Compound & Symmetry & System & Functional & Remark & Result & measured \\
\hline
TaGaAl2 & I-4m2 & - & r2SCAN & - & crystal density 8.16 g/cm^3; energy above the convex hull of competing phases 37 meV/atom; cohesive energy 4.81 eV per atom; total density of states (TDOS) at E$_F$ 0.15 per eV per atom & - \\
Al2SbTe & P-3m1 & - & r²SCAN+rVV10 & - & E$_f$ -0.29 eV per atom & - \\
monoclinic Zr$_8$C$_2$O & C2/m & - & r2SCAN & - & magnetic moment 0.00 μB/atom & - \\
orthorhombic Cs$_2$UO$_4$ & Cmmm & - & r²SCAN+rVV10 & - & E$_f$ -2.85 eV per atom & Cs2UO4 (I4/mmm): formation enthalpy -1927.1 kJ/mol (powder, 298.15 K, from sulphate cycle, solution calorimetry) \\
triclinic Tl$_2$Ni$_3$Fe$_3$Te$_6$ & P1 & - & r2SCAN & - & V/N 24.0 Å³ per atom & - \\
monoclinic TlGaSe$_2$ & - & spin-unpolarized & r²SCAN+rVV10 & - & crystal density 6.44 g/cm^3; cohesive energy 3.36 eV per atom & TlGaSe2 (C2/c): density 6.4 g/cm³ \\
Li4Ni5O12 & C2/c & - & r²SCAN+U & - & E$_f$ -1.24 eV per atom & - \\
LiBiOTe & P4/nmm & - & HSE06 & - & magnetic moment 0.00 μB/atom & - \\
GdSb17As6TeS35 & P1 & - & r²SCAN+rVV10 & - & E$_f$ -0.34 eV per atom & - \\
ZrCo & Cmcm & (111) surface & r2SCAN & - & surface energy σ 1.88 J/m2 & - \\
monoclinic NbRh$_3$Ga$_2$ & P2$_1$/m & - & r2SCAN & - & V/N 14.4 Å³ per atom & - \\
orthorhombic CsBa$_3$Ge$_4$ & Pmmn & - & r2SCAN & - & G 16 GPa; tensile modulus 39 GPa & - \\
rhombohedral Sc$_2$Hf$_3$B$_2$C$_4$ & R$\bar{3}$m & - & r2SCAN & - & crystal density 8.79 g/cm^3; energy above the convex hull of competing phases 43 meV/atom; cohesive energy 7.27 eV per atom; total density of states (TDOS) at E$_F$ 0.23 per eV per atom & - \\
rhombohedral NaLaTi$_2$O$_6$ & R32 & - & r2SCAN & - & magnetic moment 0.00 μB/atom & - \\
Ba2In5As5 & Pnma & - & r²SCAN+rVV10 & - & crystal density 5.98 g/cm^3; energy above the convex hull of competing phases -5 meV/atom; cohesive energy 3.49 eV per atom & - \\
La$_2$Hf$_2$O$_7$ pyrochlore & - & - & PBEsol & - & V/N 14.0 Å³ per atom & - \\
NaBaPdAlS₄ & #82 & elements: metals & HSE06 & - & formation energy of the most stable exchange antisite pair 1.13 eV & - \\
orthorhombic InGa$_2$AsSe$_3$ & Pmm2 & - & r²SCAN+rVV10 & - & E$_f$ -0.57 eV per atom & - \\
hexagonal Sr$_3$Hf$_4$Zn$_{10}$ & P$\bar{6}$m2 & - & r²SCAN+rVV10 & the magnetic order is undecided & largest site-resolved magnetic moment 0.05 μ_B; saturation magnetic polarisation J$_s$ 0.02 T; absolute value of the spin polarization at E$_F$ 8 % & - \\
cubic KCu$_3$Ge$_4$Si$_3$S$_{12}$ & P$\bar{4}$3n & - & r²SCAN+rVV10 & - & crystal density 3.43 g/cm^3; energy above the convex hull of competing phases -3 meV/atom; cohesive energy 4.14 eV per atom & - \\
LiBiO2(OH)2 & P21/c & - & HSE06 & - & calculated energy gap 2.39 eV & - \\
tetragonal Pb$_8$Fe$_2$O$_{11}$ & P4/nnc & - & r2SCAN & - & B$_0$ 35 GPa & - \\
cubic TlPb$_{15}$Te$_{16}$ & Im$\bar{3}$m & - & r2SCAN & - & G 22 GPa; tensile modulus 56 GPa & - \\
orthorhombic TlCuO$_2$ & Cmcm & - & r²SCAN+rVV10 & - & crystal density 7.72 g/cm^3; energy above the convex hull of competing phases 116 meV/atom; cohesive energy 3.73 eV per atom & - \\
Sc8B8N3Cl & P3m1 & - & r2SCAN & - & B$_0$ 173 GPa & - \\
tetragonal Ta$_2$W$_2$As & P4/nmm & - & r2SCAN & - & crystal density 15.82 g/cm^3; energy above the convex hull of competing phases 89 meV/atom; total density of states (TDOS) at E$_F$ 0.30 per eV per atom & - \\
orthorhombic LuAl$_4$ & Imma & - & r2SCAN & - & G 58 GPa; tensile modulus 143 GPa & - \\
triclinic Tl$_{23}$Cu$_8$RuBr$_{48}$ & P$\bar{1}$ & - & r²SCAN+U+rVV10 & - & calculated energy gap 0.00 eV & - \\
RbLiSe & P4/nmm & - & r²SCAN+rVV10 & - & G 14 GPa; tensile modulus 36 GPa & - \\
orthorhombic Co$_3$Sn$_2$ & Pnma & - & r2SCAN & - & crystal density 8.98 g/cm^3; energy above the convex hull of competing phases 96 meV/atom; cohesive energy 4.04 eV per atom; total density of states (TDOS) at E$_F$ 0.63 per eV per atom & - \\
tetragonal ThSnN & P4/nmm & - & r2SCAN & - & G 32 GPa; tensile modulus 84 GPa & - \\
tetragonal Cu$_2$ZnHfTe$_4$ & I$\bar{4}$ & - & DD-RSH-CAM with spin-orbit coupling & - & calculated energy gap 1.62 eV & - \\